Computed values

Ba2Ga (I4/mmm) by r2SCAN+rVV10 -> average volume per atom 42.7 A^3/atom
As₂BaNiRu (I-4m2) by r2SCAN -> highest NQR transition frequency for As 15.0 MHz
CPdRuY₂ (P4/mmm) by r2SCAN -> second-order elastic constant C11 215 GPa, second-order elastic constant C12 48.6 GPa, second-order elastic constant C13 56.8 GPa, second-order elastic constant C33 428 GPa, second-order elastic constant C44 29.6 GPa, second-order elastic constant C66 27.7 GPa
At₃CuLi₂ (Cc) by r2SCAN+rVV10 -> average partial charge on lithium by Bader partitioning 0.88 e, average partial charge on copper by Bader partitioning 0.29 e, average partial charge on astatine by Bader partitioning -0.69 e
CaCO₃·6H₂O (C2/c) by HSE06 -> calculated band gap 7.00 eV
Cu₇K₃RaS₆ (C2/m) by r2SCAN -> electron occupation of the 3p subshell per potassium atom 6.0, K 3p-band center vs. VBM (occupied states) -14.46 eV, electron occupation of the 3d subshell per copper atom 9.7, Cu 3d-band center vs. VBM (occupied states) -2.44 eV, electron occupation of the 3p subshell per sulfur atom 5.1, S 3p-band center vs. VBM (occupied states) -3.51 eV
Ga₃Te₃Y₁₀ (P-62m) by r2SCAN -> Y 4d partial density of states at the Fermi level per eV per Y atom 0.82, Ga 4s partial density of states at the Fermi level per eV per Ga atom 0.006, Ga 4p partial density of states at the Fermi level per eV per Ga atom 0.13, Te 5s partial density of states at the Fermi level per eV per Te atom 0.007, Te 5p partial density of states at the Fermi level per eV per Te atom 0.054
C₆H₁₄ClNO₃Zn (P-1) by r2SCAN+rVV10 -> electron occupation of the 2p subshell per carbon atom 2.8, C 2p-band center vs. VBM (occupied states) -5.16 eV, electron occupation of the 2p subshell per oxygen atom 4.8, O 2p-band center vs. VBM (occupied states) -3.82 eV, electron occupation of the 3p subshell per chlorine atom 5.7, Cl 3p-band center vs. VBM (occupied states) -1.33 eV
Mg3AgBi (P21/m) by r2SCAN -> CIELAB lightness L* 82, a* 0.00, b* -2, C* 2
C14H20CoN10O8 (P-1) by r2SCAN+rVV10 -> shortest O–H bond length 0.98 Å, shortest N–H bond length 1.01 Å, shortest C–H bond length 1.08 Å, shortest C–O bond length 1.25 Å, shortest C–N bond length 1.31 Å, shortest Co–O bond length 2.05 Å
LiRbSnTe₂ (C2/m) by r2SCAN+rVV10 -> rubidium electric field gradient (Vzz) -1.91 ×10²¹ V/m², EFG asymmetry (Rb) 0.55, Rb quadrupolar coupling magnitude 6.18 MHz, highest NQR transition frequency for Rb 3.24 MHz, lithium electric field gradient (Vzz) 0.034 ×10²¹ V/m², EFG asymmetry (Li) 0.19
F₄LiNp (C2/c) by r2SCAN -> average volume per atom 13.4 A^3/atom